First-principles data

aminated monoclinic HfO2(001), with 3.8 bridging NH2 and 3.8 bridging OH per nm², reaction Mo(CO)6 → MoC6O6* (in which its C bonds to the surface's O), 1.06 nm² cell by rev-vdW-DF2//r2SCAN+rVV10 (remark: not checked against measurements; the slab has a lower form) → E(adsorbed products) − E(separated reactants) 0.00 eV